Sr13Si14O (C2/m) was studied in r2SCAN, where its nearest neighbours (Si–Si) equals 2.37 Å, its nearest neighbours (Sr–O) equals 2.41 Å and its nearest neighbours (Sr–Si) equals 3.23 Å.